According to HSE06 on r²SCAN geometries, InAlP₂ (P-4m2) at a substitutional Mg doping level of 1.4×10²¹/cm³ (12.5% of Al positions) (ordered alloy, neutral dopants in a periodic supercell, undoped r2SCAN lattice parameters, without SOC) (remark: this method missed its lab check) has a theoretical dopant-induced band-gap change ΔE_g between host-derived band edges of -0.013 eV.
At the TASK on r²SCAN geometries level, InSb (F-43m) with Si on 3.12% of the Sb sites (4.5×10²⁰ cm⁻³) (periodic array of neutral dopants, at the undoped r2SCAN+rVV10 lattice, no spin-orbit coupling) (remark: the same calculation in HSE06 missed its lab check) shows a theoretical dopant-induced band-gap change ΔE_g between host-derived band edges of 0.010 eV.
At the r²SCAN level, InSb (F-43m) with Si on 1.56% of the In sites (2.3×10²⁰ cm⁻³) (periodic array of neutral dopants, at the undoped r2SCAN+rVV10 lattice, no spin-orbit coupling) (remark: the same calculation in HSE06 missed its lab check) shows a theoretical dopant-induced band-gap change ΔE_g between host-derived band edges of -0.071 eV.
According to TASK on r²SCAN geometries, ZnO (space group P63mc) doped with 2.6×10²¹ cm⁻³ Hf (6.25% of the Zn sublattice) (neutral dopants in a periodic supercell, lattice constants fixed at the undoped r2SCAN values, 3m site symmetry, without SOC) (remark: the same calculation in HSE06 missed its lab check; another form is close in energy, and other methods may prefer it) has a theoretical dopant-induced band-gap change ΔE_g between host-derived band edges of -0.382 eV.
According to r²SCAN, wurtzite CdS (P63mc) with Br on 6.25% of the S sites (1.2×10²¹ cm⁻³) (periodic array of neutral dopants, at the undoped r2SCAN+rVV10 lattice, no spin-orbit coupling) (remark: the same calculation in HSE06 missed its lab check) has a theoretical dopant-induced band-gap change ΔE_g between host-derived band edges of -0.073 eV.
At the LAK on r²SCAN geometries level, MgZnO₂ (Pmc2₁) with 3.12% Cl substitution for O (1.3×10²¹ cm⁻³) (ordered alloy, periodic array of neutral dopants, site beside 2 Mg and 2 Zn, at the undoped r2SCAN lattice, site symmetry m, no spin-orbit coupling) (remark: the same calculation in HSE06 missed its lab check; another form is close in energy, and other methods may prefer it) shows a theoretical dopant-induced band-gap change ΔE_g between host-derived band edges of 0.072 eV.
At the LAK on r²SCAN geometries level, ZnO (space group P63mc) with 1.39% La occupancy of the Zn sites (5.9×10²⁰ La atoms per cm³) (neutral dopants in a periodic supercell, undoped r2SCAN lattice parameters, without SOC) (remark: the same calculation in HSE06 missed its lab check) shows a theoretical dopant-induced band-gap change ΔE_g between host-derived band edges of 0.041 eV.
At the LAK on r²SCAN geometries level, heavily oxygen-doped AlP (F-43m, 1.5×10²¹ dopant atoms/cm³ on 6.25% of the phosphorus sites) (neutral dopants in a periodic supercell, lattice constants fixed at the undoped r2SCAN values, 3m site symmetry, without SOC) (remark: not checked against measurements; other states lie between the host-like edges) shows a theoretical dopant-induced band-gap change ΔE_g between host-derived band edges of 0.073 eV.
At the HSE06 on r²SCAN geometries level, Zn-doped AlAs (F-43m, 6.8×10²⁰ cm⁻³, 3.12% of Al sites substituted) (neutral dopants in a periodic supercell, undoped r2SCAN lattice parameters, without SOC) (remark: this method missed its lab check) shows a theoretical dopant-induced band-gap change ΔE_g between host-derived band edges of -0.063 eV.
According to LAK on r²SCAN geometries, heavily iodine-doped ZnSe (F-43m, 1.4×10²¹ dopant atoms/cm³ on 6.25% of the selenium sites) (neutral dopants in a periodic supercell, undoped r2SCAN lattice parameters, without SOC) (remark: the same calculation in HSE06 missed its lab check) has a theoretical dopant-induced band-gap change ΔE_g between host-derived band edges of 0.053 eV.
At the LAK on r²SCAN geometries level, cubic SrTiO₃ (Pm-3m) with a 6.25% Zr fraction on the Ti sublattice (1.0×10²¹ cm⁻³) (neutral dopants in a periodic supercell, undoped r2SCAN lattice parameters, without SOC) (remark: the same calculation in HSE06 missed its lab check; forms that distort the whole host were lower) shows a theoretical dopant-induced band-gap change ΔE_g between host-derived band edges of 0.067 eV.
According to LAK on r²SCAN geometries, BP (F-43m) with C on 1.56% of the P sites (6.7×10²⁰ cm⁻³) (periodic array of neutral dopants, at the undoped r2SCAN lattice, no spin-orbit coupling) (remark: the same calculation in HSE06 missed its lab check) has a theoretical dopant-induced band-gap change ΔE_g between host-derived band edges of -0.018 eV.